Computed values

| compound | space group | case | theory | theoretical lowest direct bandgap [eV] | measured |
|---|---|---|---|---|---|
| Cu<sub>2</sub>ZrS<sub>3</sub> | P2<sub>1</sub>/m | - | HISS | 1.860 | - |
| ordered Ba<sub>0.5</sub>Sr<sub>0.5</sub>Cl<sub>2</sub>(11-20) slab | R-3m | t<sub>film</sub> = 7.5 Å | DFT-HSE06 | 5.659 | - |
| Ca<sub>2</sub>Ti<sub>3</sub>O<sub>8</sub>(110) slab | C2/m | t<sub>film</sub> = 10.4 Å | HISS | 5.434 | - |
| ordered WS<sub>1.5</sub>Te<sub>0.5</sub> | Cm | 2D form, 1-layer-thick film | HISS | 2.171 | - |
| SrZnCl<sub>4</sub>(001) slab | I4<sub>1</sub>/a | t<sub>film</sub> = 10.7 Å | DFT-HSE06 | 5.923 | - |
| Cs<sub>2</sub>SrSn<sub>2</sub>S<sub>4</sub>(110) slab | C2/m | t<sub>film</sub> = 7.9 Å | DFT-r2SCAN | 1.845 | - |
| Sr<sub>3</sub>Si<sub>2</sub>As<sub>4</sub>(001) slab | C2/c | t<sub>film</sub> = 9.3 Å | DFT-r2SCAN | 1.398 | - |
| C40 CrSi2 | P6222 | (0001) surface, 10.5 Å film | DFT-HSE06 | 0.450 | bulk CrSi2 (P6222): smallest direct gap 0.67 eV (optical absorption) |